Simulation summary

YbIr, (110) film, about 12 Å thick, with Co for the outermost Ir by HSE12 (remark: doubtful) -> work function 2.34 eV
magnesium diiodide [P3m1], Te_{I} center (site 3 of 6), 1 in 24 by r2SCAN+D4 -> net spin moment of the cell 1 μB, largest spin moment on one atom 0.499 μB
Ga2IrCr [Fm-3m], (110) facet, 6.4 Å film by DFT (PBEsol) -> net magnetic moment 0.84 μB per atom
AgCuSn [I4/mmm], (100) surface, 4.1 Å film by DFT (r2SCAN) (remark: doubtful: it includes the strain energy of another functional's geometry) -> surface energy 0.80 J/m²
Pd3K2Te4 [Fmmm], (001) facet, 13.5 Å film by DFT (PBEsol) -> theoretical band gap 0.38 eV
GaMo4GeC2 [P-6m2], (11-20) facet, 6.2 Å film by DFT (PBEsol) -> work function 4.17 eV
Al3Ga2P5 [I-4m2], Ge_{P} center (site 1 of 3), 1 in 25 by DFT (r2SCAN) -> lattice constant a 3.876 Å, lattice constant c 27.38 Å, mean distance from the doped site to its 4 nearest neighbours 2.417 Å, change in volume per atom 0.609 %
Al2VTi [P4/mmm], v_{Al}[0] center, 36-atom cell, from the pure elements by rev-vdW-DF2 (remark: doubtful: it includes the strain energy of another functional's geometry) -> formation energy 2.83 eV
Ag2AlBSe4 [I-4] by MACE-MPA-0 (machine-learned potential) -> bulk modulus 58 GPa
InNaSeTe [Cc] by DFT (PBEsol) -> lattice constant a 9.892 Å, lattice constant b 9.924 Å, lattice constant c 7.181 Å
GaPt2Y [P6_3/mmc], (11-20) facet, 10.8 Å film by hybrid DFT (HSE06) -> density of states within about 0.2 eV of the Fermi level 0.383 states/eV per atom
AuCuInSn3 [P3m1], neutral Cu vacancy (next to 2 In and 6 Sn), 36-atom cell by hybrid DFT (HSE06) -> density of states within about 0.4 eV of the Fermi level 0.364 states/eV per atom
Ga3ZnLa [I4mm] by r2SCAN+SOC -> density of states within about 0.4 eV of the Fermi level 0.245 states/eV per atom
AuAgCuIn [P3m1], (11-20) surface, 6.0 Å film by DFT (r2SCAN) -> mean distance to the nearest neighbour 2.584 Å, distance between the film's outermost nuclei 5.398 Å, shortest distance between two atoms 2.450 Å
Mo2Ta [P4/mmm], V_{Mo}[0] center (next to 10 Mo and 4 Ta), 24-atom cell, Ta-rich by r2SCAN+rVV10 (remark: doubtful: it includes the strain energy of another functional's geometry) -> formation energy 3.65 eV
orthorhombic NbCaO3 by DFT (PBEsol) -> density of states within about 0.4 eV of the Fermi level 0.349 states/eV per atom
CdAgKSe2 [P-1], Bi_{Se} center, 1 in 12 by DFT (r2SCAN) -> net spin moment of the cell 1 μB, largest spin moment on one atom 0.274 μB
In7Y [Fm-3m], V_{In}[0] center (next to 10 In and 2 Y), 32-atom cell, Y-rich by r2SCAN+D3(BJ) (remark: doubtful: it includes the strain energy of another functional's geometry) -> formation energy 0.42 eV
PbO2 [Pnnm], (100) surface, 12.5 Å film by DFT (LDA) -> surface energy 1.11 J/m²
Ni2As [Fm-3m], Fe substituting for Ni, 1 in 16 by DFT (PBEsol) -> substitution energy 0.20 eV
In4AlGa3N2As6 [Cm] by DFT (r2SCAN) -> volume 21.9 Å³ per atom
Rh5FeTi2B2 [P4/mbm] by DFT (r2SCAN) -> lattice constant a 9.098 Å, lattice constant c 3.030 Å [experimental value: a = 9.083, c = 3.013 Å (298 K)]
Zr4NbC4 [I4/m] by DFT (PBEsol) -> bulk modulus 204 GPa
MgNiIn [Pnma], (010) surface, 8.6 Å film by DFT (r2SCAN) -> surface energy 1.06 J/m²
Sr2SbBr [I4_1/amd], (101) facet, 5.8 Å film by GW (G0W0 from r2SCAN) -> theoretical band gap 2.79 eV
Sc6SiS5 [C2/m] by DFT (PBEsol) -> density of states within about 0.4 eV of the Fermi level 0.424 states/eV per atom, shear modulus (Hill average) 61.86 GPa, Young's modulus (Hill average) 154.4 GPa, Poisson's ratio (Hill average) 0.248, longitudinal speed of sound in a polycrystal 7.146 km/s, transverse speed of sound in a polycrystal 4.135 km/s
lead zirconate titanate 50/50 [R3m], In_{Pb} center (site 2 of 2), 1 in 8 by r2SCAN+rVV10 -> theoretical widest gap near the Fermi level 0.772 eV, theoretical gap between filled and empty levels 0.661 eV
Al2WTi3C2 [P3m1], Mo_{Ti} center (site 2 of 3), 1 in 12 by MACE-MPA-0 (machine-learned potential) -> substitution energy 0.86 eV
Mo3Zr2Si4 [P2_1/c] by DFT (r2SCAN) -> volume 15.6 Å³ per atom
SnN2 [Pa-3] by CAM-B3LYP -> theoretical widest gap near the Fermi level 5.372 eV, theoretical gap between filled and empty levels 5.372 eV
SnNi6Te2 [I4mm], (100) facet, 7.5 Å film by hybrid DFT (HSE06) (remark: doubtful: it includes the strain energy of another functional's geometry) -> surface energy 1.17 J/m²
Zr5Te4 [I4/m], (001) facet, 7.6 Å film by DFT (LDA) -> density of states within about 0.2 eV of the Fermi level 1.037 states/eV per atom